DFT results

At the r2SCAN meta-GGA level, CaLa2Ga3 in P4/mmm shows a La quadrupolar coupling magnitude of 15.8 MHz and a highest-frequency La NQR line of 3.39 MHz.
According to r2SCAN+rVV10, C20H22N2O10S2Zn in C2/m has a Zn quadrupolar coupling magnitude of 17.0 MHz, a highest-frequency Zn NQR line of 5.09 MHz, a zz component of the S electric-field-gradient tensor in its principal axis system of -1.24 ×10²¹ V/m², a η_Q(S) of 0.53, a S quadrupolar coupling magnitude of 2.08 MHz and a highest-frequency S NQR line of 1.09 MHz.
At the r2SCAN meta-GGA level, Mg4CuZn2 in R-3m shows a Zn quadrupolar coupling magnitude of 1.26 MHz and a highest-frequency Zn NQR line of 0.377 MHz.
According to r2SCAN meta-GGA, TiPd2Sb in P4/mmm, tetragonal has a Ti quadrupolar coupling magnitude of 8.21 MHz, a highest-frequency Ti NQR line of 1.76 MHz, a zz component of the Sb electric-field-gradient tensor in its principal axis system of 19.4 ×10²¹ V/m², a η_Q(Sb) of 0.00, a Sb quadrupolar coupling magnitude of 255 MHz and a highest-frequency Sb NQR line of 76.6 MHz.